Crystal; Symmetry; Case; Theory; Remark; Result
SrZn3 (100); C2/m; film thickness 10.6 Å; r2SCAN meta-GGA; -; vacuum work function 2.9 eV
CuBi3O6 (110); P2/m; film thickness 6.3 Å; vdW-DF3-opt2; -; EA 4.6 eV
dimagnesium carbide; Fm-3m; Pb_{Mg} center, 1 out of 32; DD-PBE0; doubtful: the moment doesn't fit the electron count, so bands are partly filled on this k-mesh; "calculated largest energy gap near the Fermi level 0.470 eV; calculated ε(lowest unoccupied) − ε(highest occupied) 0.000 eV; total spin magnetic moment of the cell 0.750 Bohr magnetons; largest atomic spin magnetic moment 0.113 Bohr magnetons"
NbW8; -; (100) surface slab, thickness of about 10 Å, with substitution of the outermost W by Mo; HSE06 hybrid DFT; -; calculated band-gap energy 0.0 eV
α-iron disilicide; -; -; rMS-RPBEl; -; density of states within about 0.4 eV of the Fermi energy 0.378 states/eV per atom
Mo2Pd3; -; (001) film, about 10 Å thick ({100} on the underlying cubic axes), with Pt for the outermost Pd; DFT (PBEsol); -; "nearest-neighbor distance averaged over all atoms 2.677 Å; thickness t measured between outermost atomic centres 7.783 Å; nearest-neighbor distance between a substituted site and the rest of the film 2.667 Å"
CoRhAs2S2; P21; -; DFT (PBEsol); -; ΔEf -0.6 eV/atom
Ca2H3Br; P-3m1; neutral Ca vacancy, 54-atom cell; HSE06 hybrid DFT; doubtful: the cell, or its vacuum, may be too small for this result; maximum change in position of a host atom 1.141 Å
K4BiSb3S4Se4; Cm; -; r2SCAN meta-GGA; -; electron band mass 0.23 m_e
Y2PdGa2; C2/m; (010) surface, 6.4 Å film; HSE06 hybrid DFT; doubtful: it includes the strain energy of another functional's geometry; surface energy 1.5 J m-2
BiSb3S2Te4; Pm; -; TASK; doubtful; orientationally averaged effective hole mass (harmonic average) 0.173 m_e
Ba2ScAsO6; Fm-3m; Sn_{As} center, 1 out of 4; r2SCAN+rVV10; -; "calculated largest energy gap near the Fermi level 3.547 eV; calculated ε(lowest unoccupied) − ε(highest occupied) 0.000 eV"
Mg5TiIr6; -; (001) surface slab, approx. thickness: 13 Å, orientation: {110} (parent cubic basis); DFT (PBEsol); -; "a-axis lattice constant 4.340 Å; lattice parameter b 6.190 Å; nearest-neighbor distance averaged over all atoms 2.608 Å; thickness t measured between outermost atomic centres 11.49 Å"
ZrNbW2N4 (11-20); P-6m2; film thickness 7.3 Å; vdW-DF-cx; -; vacuum work function 3.8 eV
LaY2Pd9; P4/mmm; Lu_{Y} center, 1 out of 4; DFT (PBEsol); -; substitution energy -0.1 eV
SrAg2Te2; P-3m1; (10-11) surface, 3.5 Å film; HISS; -; calculated direct band gap 2.094 eV
ordered GaP0.625As0.375; P3m1; -; HSE12; -; "calculated largest energy gap near the Fermi level 1.988 eV; calculated ε(lowest unoccupied) − ε(highest occupied) 1.988 eV"
Cd3Hg3S4Te2; P3m1; I substituting for Te (site 1 of 2), 1 in 6; DFT-LDA; -; calculated ε(lowest unoccupied) − ε(highest occupied) 0.000 eV
NpAl4; Imma; (100) surface, 6.6 Å film; DFT (PBEsol); not the ground state; "nearest-neighbor distance averaged over all atoms 2.774 Å; slab thickness between the outermost nuclei 4.585 Å; closest atom–atom distance 2.649 Å"
TaWSi4; P4/mmm; (110) surface, 9.1 Å film; r2SCAN+SOC; -; calculated band-gap energy 0.0 eV
B-Ta2O5; C2/c; (110) surface, 9.1 Å film; MS2; -; ionization energy 6.7 eV
C15 TaCo2; -; La_{Ta} center, 1 out of 8; DFT-LDA; -; "density of states within about 0.4 eV of the Fermi energy 1.477 states/eV per atom; electron spin polarization in an energy window around EF -0.66 %; total spin magnetic moment of the cell 0.291 Bohr magnetons; largest atomic spin magnetic moment 0.021 Bohr magnetons"
BaIn2Ir4Sn4 (100); I-42m; film thickness 10.6 Å; HSE06 hybrid DFT; -; calculated band-gap energy 0.0 eV
Ba2ZrGeO6; Fm-3m; V_{Zr}^{×} center, 40-atom supercell; r2SCAN meta-GGA; doubtful: the moment doesn't fit the electron count, so bands are partly filled on this k-mesh; "total spin magnetic moment of the cell 3.336 Bohr magnetons; largest atomic spin magnetic moment 0.311 Bohr magnetons"